Calculated properties

At the DD-RSH-CAM with spin-orbit coupling level, BiBrTe in P3m1 shows a calculated energy gap of 0.83 eV. As measured, it has a band gap of 0.47 eV (295 K, indirect, absorption edge).

According to r2SCAN+U, CuMnMoO5 in C2/c has a site magnetic moment (max.) of 4.17 μ_B, a magnetization of 0.00 T and an E(lowest non-FM order) − E(FM) of -17.6 meV per magnetic atom.